Simulation summary

Calculations on interstitial K in rutile TiO2 in P42/mnm with DD-RSH-CAM (remark: a lower state may be missing; a further charge may be stable; this method missed its lab check) yield a most positive stable charge state of 1 e and a minimum stable charge state of 0.00 e.
With r2SCAN with HSE06 band edges, we obtain for Sn_Mg in rutile MgF2 in P42/mnm, #136 a most positive stable charge state of 2 e and a minimum stable charge state of -1 e.
Calculations on interstitial Mg in 4H-SiC in P63mc with r2SCAN with HSE06 band edges (remark: a further charge may be stable; a lower state may be missing) yield a most positive stable charge state of 2 e and a minimum stable charge state of 0.00 e.
Calculations on V_Mo point defect in a suspended 2H-MoSe2 monolayer with dielectric-dependent range-separated hybrid r2SCAN (remark: a charge is only barely stable) yield a maximum stable charge state of 1 e and a lowest stable charge state of -2 e.
With r2SCAN+rVV10 with HSE06 band edges, we obtain for P_Se in As2Se3 in C2/m, #12 (on the 4i site with 3 As neighbours at a mean 2.64 Å) (remark: this method missed its lab check) a most positive stable charge state of 1 e and a minimum stable charge state of -1 e.
With DD-RSH-CAM, we obtain for Bi_Hf in ferroelectric orthorhombic HfO2 (remark: this method missed its lab check) a most positive stable charge state of 1 e and a minimum stable charge state of -1 e.
Calculations on Br on Ge's site in zinc-blende GeSi in F-43m with DD-RSH-CAM (remark: a charge may not be stable) yield a most positive stable charge state of 2 e and a minimum stable charge state of -1 e.
With DD-RSH-CAM, we obtain for Ta_i in B3 AlSb (remark: a lower state may be missing; this method missed its lab check) a most positive stable charge state of 2 e and a minimum stable charge state of -1 e.
With HSE, we obtain for B_Si in HfSiO4 in I41/amd, #141 (remark: not checked against measurements) a most positive stable charge state of 2 e and a minimum stable charge state of -1 e.
With HSE, we obtain for Se_As in cubic BAs (remark: a further charge may be stable; this method missed its lab check) a most positive stable charge state of 1 e and a minimum stable charge state of 0.00 e.
With DD-RSH-CAM, we obtain for Ca_Al in zinc-blende AlAs in F-43m, #216 (remark: this method missed its lab check) a most positive stable charge state of 1 e and a minimum stable charge state of -1 e.
Calculations on interstitial Al in HfZrO4 in P21 (an ordered alloy) with r2SCAN with HSE06 band edges (remark: a lower state may be missing) yield a most positive stable charge state of 3 e and a minimum stable charge state of -1 e.
With HSE, we obtain for Cl_Te in 2H-MoTe2 in P63/mmc, #194 (remark: a lower state may be missing; a further charge may be stable; this method missed its lab check) a most positive stable charge state of 1 e and a minimum stable charge state of 0.00 e.
Calculations on C_i in 2H-WS2 in P63/mmc, #194 with HSE (remark: a lower state may be missing; this method missed its lab check) yield a most positive stable charge state of 0.00 e and a minimum stable charge state of -2 e.
With r2SCAN+rVV10 with HSE06 band edges, we obtain for B_i in GeAsSe in Pnna, #52 (remark: a charge may not be stable; a lower state may be missing; a further charge may be stable) a most positive stable charge state of 3 e.
Calculations on Au_i in alpha-Si3N4 in P31c, #159 with HSE (remark: a lower state may be missing; a further charge may be stable; this method missed its lab check) yield a most positive stable charge state of 1 e.
With r2SCAN with HSE06 band edges, we obtain for Ni_Be in wurtzite BeO in P63mc, #186 (remark: the carriers may be the host's own; a charge may not be stable; this method missed its lab check) a most positive stable charge state of 2 e.
Calculations on Nb_Bi in Aurivillius-phase SrBi2Ta2O9 in Cmc21, #36 with r2SCAN with HSE06 band edges (remark: a further charge may be stable) yield a most positive stable charge state of 2 e and a minimum stable charge state of 0.00 e.
With r2SCAN+rVV10 with HSE06 band edges, we obtain for Sb_Ge in cristobalite-like GeSe2 in I-42d, #122 (remark: this method missed its lab check) a most positive stable charge state of 1 e and a minimum stable charge state of -1 e.
Calculations on B_Sb in orthorhombic Sb2Se3 in Pnma, #62 (on the 4c site with 6 Se neighbours at a mean 2.95 Å) with HSE (remark: a further charge may be stable; a charge may not be stable) yield a most positive stable charge state of 0.00 e.
With HSE, we obtain for interstitial Pd in rutile SnO2 in P42/mnm (remark: a further charge may be stable; a lower state may be missing; this method missed its lab check) a most positive stable charge state of 4 e and a minimum stable charge state of 0.00 e.
With HSE, we obtain for La_Ga in alpha-Ga2O3 (remark: a further charge may be stable) a most positive stable charge state of 3 e and a minimum stable charge state of 0.00 e.
Calculations on O on N's site in BN in F-43m with r2SCAN with HSE06 band edges (remark: a further charge may be stable; this method missed its lab check) yield a most positive stable charge state of 1 e and a minimum stable charge state of 0.00 e.
With r2SCAN with HSE06 band edges, we obtain for Cu_i in C-type Y2O3 (remark: a lower state may be missing; the carriers may be the host's own; a charge may not be stable; a further charge may be stable) a most positive stable charge state of 3 e.
Calculations on interstitial K in ZrO2 in Pca21 with DD-RSH-CAM (remark: a lower state may be missing; the carriers may be the host's own; a further charge may be stable; this method missed its lab check) yield a most positive stable charge state of 1 e and a minimum stable charge state of 0.00 e.
Calculations on Hf_In in bixbyite In2O3 (on the 24d site with 6 O neighbours at a mean 2.19 Å) with r2SCAN with HSE06 band edges (remark: a further charge may be stable; this method missed its lab check) yield a most positive stable charge state of 1 e and a minimum stable charge state of 0.00 e.
With HSE, we obtain for Ru_i in 3R-MoS2 (remark: a lower state may be missing; this method missed its lab check) a most positive stable charge state of 2 e.
Calculations on Zr_Ba in tetragonal BaTiO3 with r2SCAN with HSE06 band edges (remark: the perfect host is probably unstable at 0 K; a further charge may be stable) yield a most positive stable charge state of 2 e and a minimum stable charge state of 0.00 e.
Calculations on Cl_i in c-Si with DD-RSH-CAM (remark: a lower state may be missing; this method missed its lab check) yield a most positive stable charge state of 1 e and a minimum stable charge state of 0.00 e.
Calculations on interstitial Li in diamond-cubic Ge in Fd-3m with DD-RSH-CAM (remark: a lower state may be missing; this method missed its lab check) yield a most positive stable charge state of 1 e and a minimum stable charge state of 0.00 e.
Calculations on Li_i in zinc-blende GaAs in F-43m, #216 with HSE (remark: a lower state may be missing; this method missed its lab check) yield a most positive stable charge state of 1 e and a minimum stable charge state of 0.00 e.
With HSE, we obtain for Ba on Mg's site in MgO in Fm-3m a most positive stable charge state of 1 e and a minimum stable charge state of 0.00 e.